First-principles data

Calculations on an In atom (bonded to 5 O at 2.08 to 2.21 Å) in InGaZnO$_4$ in a low-density amorphous state at 5.24 g/cm³ (pristine, quenched model 4) with r2SCAN with semicore states (remark: such values missed their lab check, which had only other elements; a learned potential made the glass) yield a C_Q(¹¹⁵In) of 319 MHz.